formula & space group & case & observed & theory & remark & result \\
\hline
tetragonal CdGa$_2$S$_4$ & No. 111 & - & CdGa2S4 (I-4): smallest direct gap 3.44 eV (optical absorption) & HSE03 & - & calculated lowest direct band-gap energy E$_{dir}$ 2.650 eV \\
hexagonal Si$_5$Sr$_3$ & No. 189 & - & - & r²SCAN+D3(BJ) & - & average DOS within approximately ±0.2 eV of the Fermi level 0.332 states/eV per atom \\
tetragonal Ag$_2$GaY$_3$ & No. 123 & - & - & mBEEF & - & V/N 23.7 Å³/atom \\
trigonal AsRbSn & No. 156 & - & - & DFT (PBEsol) & - & V/N 33.0 Å³/atom \\
orthorhombic AuIrMnPt & No. 47 & - & - & HSE06 hybrid DFT & not the ground state & magnetic moment 1.35 μB/atom \\
La5Ag & P4/mmm & +3% biaxial strain in the (110) plane, other dimensions held & - & DFT (PBEsol) & without LO-TO splitting & maximum zone-center phonon frequency (no LO-TO splitting) 97 cm-1 \\
ZnAlSbTe & R3m & - & - & PET-OMAD-S+D3(BJ) (machine-learned potential) & - & frequency of the lowest Γ-point optical mode (negative values denote imaginary frequencies) 42.87 cm-1 \\
tetragonal Cd$_2$SeTe & No. 122 & - & - & SevenNet-0 (machine-learned potential) & - & V/N 33.0 Å³/atom \\
hexagonal C$_2$Ta & No. 191 & - & - & MS1 & - & V/N 9.2 Å³/atom \\
tetragonal CdCu$_2$PbS$_4$ & No. 121 & - & - & DFT (PBEsol) & without LO-TO splitting & maximum zone-center phonon frequency (no LO-TO splitting) 300 cm-1 \\
YMn2Sn2 & I4/mmm & on the lattice of YMn2Ge2 & - & DFT (PBEsol) & - & average DOS within approximately ±0.2 eV of the Fermi level 0.535 states/eV per atom; spin polarisation near the Fermi level -20.43 %; largest atomic spin magnetic moment 1.924 Bohr magnetons \\
Sc3InS6 & R3 & - & - & DD-PBE0 & - & calculated lowest direct band-gap energy E$_{dir}$ 2.712 eV \\
SrCaAg2 & P4/mmm & - & - & PET-OMAD-S (machine-learned potential) & - & frequency of the lowest Γ-point optical mode (negative values denote imaginary frequencies) 66.36 cm-1 \\
Sc4PdAg3 & P4/mmm & - & - & DFT (PBEsol) & - & intrinsic resistivity at 300 K 21.8 μΩ-cm \\
orthorhombic SnTa$_5$ & No. 65 & - & - & HISS & - & average DOS within approximately ±0.2 eV of the Fermi level 0.382 states/eV per atom \\
monoclinic Al$_2$N$_4$ScY & No. 12 & under biaxial strain of -1.2% in the (010) plane & - & r2SCAN meta-GGA & - & frequency of the lowest Γ-point optical mode (negative values denote imaginary frequencies) 197.5 cm-1; mean electronic dielectric constant ε$_∞$ 7.148; long-wavelength index of refraction (isotropic average) 2.674 \\
monoclinic Ba$_4$S$_8$SiSn & No. 6 & - & - & DFT (PBEsol) & - & elastic-constant Debye temperature T$_D$ 210.4 K \\
trigonal Al$_2$CuNi$_2$ & No. 156 & - & - & DFT (PBEsol) & - & frequency of the lowest Γ-point optical mode (negative values denote imaginary frequencies) 140.0 cm-1; ρ$_{ph}$(300 K) in the ab plane 9.261 μΩ-cm; ρ$_c$ (phonon-limited, 300 K) 20.70 μΩ-cm; electron-phonon mass enhancement parameter λ 0.401; mean free path of electrons at 300 K 7.706 nm \\
BaLuO2Cl & P4mm & - & - & BLYP & - & hole effective mass (harmonic mean over directions) 3.266 m_0 \\
orthorhombic BaO$_2$Zn & No. 63 & under biaxial strain of -1% in the (010) plane & - & r2SCAN meta-GGA & - & frequency of the lowest Γ-point optical mode (negative values denote imaginary frequencies) 84.38 cm-1; mean electronic dielectric constant ε$_∞$ 4.132; long-wavelength index of refraction (isotropic average) 2.033 \\
ZrNbAl2Ga2 & Imm2 & - & - & DFT (PBEsol) & - & V/N 16.0 Å³/atom \\
tetragonal GeSSeSr & No. 123 & - & - & vdW-DF & - & formation enthalpy -1.30 eV atom⁻¹ \\
tetragonal CrNb$_2$Zn & No. 123 & - & - & r2SCAN meta-GGA & doubtful & mean Fermi speed 3.589 10⁵ m/s \\
monoclinic AgAuI$_2$ & No. 12 & - & - & DFT (PBEsol) & doubtful & effective mass of electrons 0.38 m_0 \\